According to HISS, the bismuth–nitrogen complex (Bi<sub>Si</sub>–N<sub>i</sub>) in Si (spin-polarized, total moment 1 μB at charge state +1 and 0 μB at charge state 0) (remark: such barriers missed their lab check, and real ones can be far lower) has a non-radiative electron-capture barrier by Marcus theory, starting from charge state +1 of 0.10 eV and an E<sub>b</sub> (Marcus), hole capture, q = 0 of 0.00 eV.
According to r²SCAN, a Si dangling bond (backed by three O) near the interface of SiO2 on Si(001) (model 3) (3.6 Å into the amorphous SiO2 from interface 2, total charge 0, reaction: Si-H + HCl → Si-Cl + H2) (remark: one path at one site in one model; not checked against measurements) has a forward reaction barrier of 1.58 eV, an activation energy of the reverse reaction of 2.07 eV and a reaction energy of -0.50 eV.
At the PBEsol ΔSCF on HSE06 geometries level, an N atom (bonded to 2 Si at 1.68 to 1.72 Å and 1 Al at 1.86 Å; bonded to the added Al; 2.9 Å into the amorphous Si3N4 from the interface) at a Si dangling bond (backed by three N) with Al in place of the Si (charge -1; spin moment 1 μB; 2.1 Å into the amorphous Si3N4 from the interface) in a stack of SiO<sub>2</sub>/Si<sub>3</sub>N<sub>4</sub> (remark: atoms' shifts narrowly missed their lab check; one small model of the interface; the mean of any spin-split line) shows a N 1s core-level shift with respect to the mean binding energy in the interior of a-Si<sub>3</sub>N<sub>4</sub> without the defect of -1.62 eV.
At the r2SCAN on HSE06 geometries level, indium at the zirconium position (InZr) in monoclinic ZrO<sub>2</sub> (space group P2<sub>1</sub>/c, #14) (charge 0, spin 1/2, about C1 symmetry, nucleus: Zr with 7 O at 2.06 to 2.28 Å, 2.13 Å from the atom with the most spin) (remark: a lower, rearranged state exists) shows a ⁹¹Zr quadrupole coupling constant C<sub>Q</sub> of -20.5 MHz and an integrated spin magnetization in the atom's Voronoi volume of -0.009 electrons.